Calculated properties

With HSE06, we obtain for rock-salt SrO (110) (top layer SrO, then SrO, from the bulk band edges) an electron affinity of -0.24 eV. In experiments on SrO (Fm-3m), the electron affinity is 1 eV.
With r2SCAN with HSE06 band edges, we obtain for C on O's site in Sr3GeO5 (P4/ncc) (site 16g at 0.08 0.66 0.4, in the growth that favours it most) a defect formation energy at mid-gap of 3.49 eV.